Computed values

[HSE12] (0001) trigonal ScAl2Si2 surface (P-3m1), 6.2 Å film (remark: doubtful: it includes the strain energy of another functional's geometry): surface energy γ = 1.04 J/m²
[HISS] (110) tetragonal Y4AgZn surface (P4/mmm), 12.5 Å film (remark: doubtful: it includes the strain energy of another functional's geometry): surface energy γ = 1.02 J/m²
[DFT-HSE06] (101) tetragonal Hf4IrAs surface (P4/mcc), 8.4 Å film (remark: doubtful: it includes the strain energy of another functional's geometry): surface energy γ = 1.87 J/m²
[BEEF-vdW] hexagonal HfZrNb2N4 (P-6m2): N(E) within ~0.4 eV of EF = 0.382 states/eV per atom
[DFT-r2SCAN] rhombohedral TiW (R3), neutral oxygen at an interstitial site, 32-atom cell (remark: doubtful: the average over energy may be far from the value at the Fermi level itself, and can even change the other way): N(E) within ~0.4 eV of EF = 0.921 states/eV per atom
[DFT-r2SCAN] (110) tetragonal Zr2Cu surface (I4/mmm), 9.0 Å film: N(E) within ~0.2 eV of EF = 1.246 states/eV per atom
[DFT-r2SCAN] monoclinic Cu3InO6 (C2/m), copper-site mercury (4-fold site), 1 in 9: a = 6.982 Å, unit-cell edge length b = 9.764 Å, lattice constant c = 3.154 Å, mean dopant–neighbour distance over the 4 closest atoms = 1.969 Å, relative variation of the volume per atom = 3.317 %
[DFT-PBEsol] AgCuF6 (R-3), Cd substituting for Cu, 1 in 4: calculated energy separation between the highest filled and lowest empty states = 0.000 eV
[HSE12] HfTi5In6 (Immm), (001) surface, 12.6 Å film: work function Φ = 4.22 eV
[DFT-HSE06] monoclinic Li2SiS3 (Cc): mean separation ⟨d⟩ between silicon and its 4 closest neighbors = 2.137 Å
[r2SCAN+SOC] (010) orthorhombic CaRhBi surface (Pnma), 7.0 Å film (remark: doubtful: it includes the strain energy of another functional's geometry): surface energy γ = 0.92 J/m²
[DFT-PBEsol] monoclinic lead titanate (C2/c), lead-site antimony (site 2 of 2), 1 in 8: ΔE_sub = 1.43 eV
[DFT-r2SCAN] (010) orthorhombic La2InGe surface (Amm2), 4.6 Å film (remark: doubtful): N(E) within ~0.2 eV of EF = 1.027 states/eV per atom
[DFT-HSE06] orthorhombic La3Ni2N3SbP (Cmcm): heat of formation = -1.06 eV per atom
[DFT-PBEsol] trigonal ScInAl2N4 (P3m1): volume = 12.6 Å³/atom
[DFT-r2SCAN] tetragonal VCoNi2 (P4/mmm) (remark: doubtful: the average over energy may be far from the value at the Fermi level itself, and can even change the other way): N(E) within ~0.4 eV of EF = 0.983 states/eV per atom